{"formula": "ThSb₂", "sg": "P4/nmm", "xc": "r2SCAN+rVV10", "ρ [g cm⁻³]": 8.91, "E_hull (compound itself excluded from the hull) [meV atom⁻¹]": -65, "atomization energy per atom [eV/atom]": 4.87, "density of states at the Fermi energy [per eV per atom]": 0.33}
{"formula": "Sr₃Fe₂O₇", "sg": "I4/mmm", "xc": "r²SCAN", "ρ [g cm⁻³]": 5.48, "E_hull (compound itself excluded from the hull) [meV atom⁻¹]": 1, "atomization energy per atom [eV/atom]": 5.30, "density of states at the Fermi energy [per eV per atom]": 0.12}
{"formula": "TlNbO4", "sg": "P2/c", "xc": "r²SCAN", "ρ [g cm⁻³]": 7.80, "E_hull (compound itself excluded from the hull) [meV atom⁻¹]": -28, "atomization energy per atom [eV/atom]": 5.35}
{"formula": "ScTi₂N₂", "sg": "Immm", "xc": "r²SCAN", "ρ [g cm⁻³]": 4.54, "E_hull (compound itself excluded from the hull) [meV atom⁻¹]": 49, "atomization energy per atom [eV/atom]": 6.29, "density of states at the Fermi energy [per eV per atom]": 0.51}
{"formula": "MgAu₂", "sg": "Pnma", "xc": "r2SCAN+rVV10", "ρ [g cm⁻³]": 13.54, "E_hull (compound itself excluded from the hull) [meV atom⁻¹]": 11, "atomization energy per atom [eV/atom]": 3.59, "density of states at the Fermi energy [per eV per atom]": 0.27}
{"formula": "Sc₂GaSn₃", "sg": "Amm2", "xc": "r²SCAN", "ρ [g cm⁻³]": 6.43, "E_hull (compound itself excluded from the hull) [meV atom⁻¹]": 48, "atomization energy per atom [eV/atom]": 3.91, "density of states at the Fermi energy [per eV per atom]": 0.53}
{"formula": "TiFe₇", "sg": "Im3̄m", "xc": "r²SCAN", "ρ [g cm⁻³]": 7.58, "E_hull (compound itself excluded from the hull) [meV atom⁻¹]": 25, "atomization energy per atom [eV/atom]": 4.72, "density of states at the Fermi energy [per eV per atom]": 0.75}
{"formula": "CoAs2", "sg": "P21/c", "expt.": "density 7.2 g/cm³ (monoclinic, 298 K)", "xc": "r²SCAN", "ρ [g cm⁻³]": 7.54, "E_hull (compound itself excluded from the hull) [meV atom⁻¹]": -24, "atomization energy per atom [eV/atom]": 3.77}
{"formula": "La₅GeTe₄", "sg": "I4/m", "xc": "r2SCAN+rVV10", "ρ [g cm⁻³]": 6.37, "E_hull (compound itself excluded from the hull) [meV atom⁻¹]": 7, "atomization energy per atom [eV/atom]": 5.24, "density of states at the Fermi energy [per eV per atom]": 0.53}
{"formula": "ZnAs₂", "sg": "I4₁22", "expt.": "ZnAs2 (P21/c): density 5.08 g/cm³", "xc": "r2SCAN+rVV10", "ρ [g cm⁻³]": 5.65, "E_hull (compound itself excluded from the hull) [meV atom⁻¹]": 66, "atomization energy per atom [eV/atom]": 2.74}
{"formula": "V₃Al₂O", "sg": "P4₁32", "xc": "PBEsol", "ρ [g cm⁻³]": 5.20, "E_hull (compound itself excluded from the hull) [meV atom⁻¹]": 153, "density of states at the Fermi energy [per eV per atom]": 0.77}
{"formula": "NdScI₃", "sg": "C2/m", "xc": "r2SCAN+rVV10", "ρ [g cm⁻³]": 5.21, "E_hull (compound itself excluded from the hull) [meV atom⁻¹]": 98}
{"formula": "Zn₂PtO₄", "sg": "Imma", "xc": "r2SCAN+rVV10", "ρ [g cm⁻³]": 8.34, "E_hull (compound itself excluded from the hull) [meV atom⁻¹]": 14, "atomization energy per atom [eV/atom]": 4.21}
{"formula": "NbNi₄Au", "sg": "F4̄3m", "xc": "r²SCAN", "ρ [g cm⁻³]": 11.64, "E_hull (compound itself excluded from the hull) [meV atom⁻¹]": -33, "density of states at the Fermi energy [per eV per atom]": 0.60}
{"formula": "ordered ScSe₀.₈S₀.₂", "sg": "I4/m", "xc": "PBEsol", "ρ [g cm⁻³]": 4.96, "E_hull (compound itself excluded from the hull) [meV atom⁻¹]": 45, "density of states at the Fermi energy [per eV per atom]": 0.43}
{"formula": "ScW₂Al₄", "sg": "I4/mmm", "xc": "PBEsol", "ρ [g cm⁻³]": 7.56, "E_hull (compound itself excluded from the hull) [meV atom⁻¹]": 48, "density of states at the Fermi energy [per eV per atom]": 0.45}
{"formula": "Sr₂Au₆Si₃", "sg": "R3̄c", "case": "spin polarisation off", "xc": "r²SCAN", "ρ [g cm⁻³]": 11.04, "atomization energy per atom [eV/atom]": 3.91, "density of states at the Fermi energy [per eV per atom]": 0.41}
{"formula": "GdYCo4B4", "sg": "P4/mmm", "xc": "r²SCAN", "ρ [g cm⁻³]": 7.34, "E_hull (compound itself excluded from the hull) [meV atom⁻¹]": 0, "atomization energy per atom [eV/atom]": 5.69, "density of states at the Fermi energy [per eV per atom]": 0.30}
{"formula": "Ga₃Se₄", "sg": "Fd3̄m", "xc": "r²SCAN", "ρ [g cm⁻³]": 5.52, "E_hull (compound itself excluded from the hull) [meV atom⁻¹]": 200, "atomization energy per atom [eV/atom]": 3.16, "density of states at the Fermi energy [per eV per atom]": 0.25}
{"formula": "BaAuO₂", "sg": "C2/m", "xc": "r²SCAN", "ρ [g cm⁻³]": 8.41, "E_hull (compound itself excluded from the hull) [meV atom⁻¹]": 53, "atomization energy per atom [eV/atom]": 4.39}
{"formula": "Ta2NbWS8", "sg": "Imm2", "xc": "rev-vdW-DF2", "ρ [g cm⁻³]": 6.60, "E_hull (compound itself excluded from the hull) [meV atom⁻¹]": 6, "density of states at the Fermi energy [per eV per atom]": 0.60}
{"formula": "Rb₃LaSb₂O₆", "sg": "P3̄m1", "xc": "r2SCAN+rVV10", "ρ [g cm⁻³]": 4.85, "E_hull (compound itself excluded from the hull) [meV atom⁻¹]": -53, "atomization energy per atom [eV/atom]": 4.63}
{"formula": "Ho5ZnSe4", "sg": "I4/m", "xc": "r²SCAN", "ρ [g cm⁻³]": 8.47, "E_hull (compound itself excluded from the hull) [meV atom⁻¹]": 0, "density of states at the Fermi energy [per eV per atom]": 0.29}
{"formula": "CdInCrS₄", "sg": "Imma", "xc": "r²SCAN", "ρ [g cm⁻³]": 4.54, "E_hull (compound itself excluded from the hull) [meV atom⁻¹]": 24, "atomization energy per atom [eV/atom]": 3.57}